{"formula": "tetragonal LaAuO", "sg": "P4/nmm, #129", "xc": "r2SCAN meta-GGA", "ΔE_f [eV per atom]": -2.4}
{"formula": "tetragonal CuZn₂AlTe₄", "sg": "I4̄2m, #121", "xc": "HSE06+D3", "ΔE_f [eV per atom]": -0.5}
{"formula": "cubic Mn₃Ni₂₀P₆", "sg": "Fm3̄m, #225", "xc": "r2SCAN meta-GGA", "ΔE_f [eV per atom]": -0.4}
{"formula": "tetragonal CaMnGe", "sg": "P4/nmm, #129", "xc": "r2SCAN meta-GGA", "ΔE_f [eV per atom]": -0.6}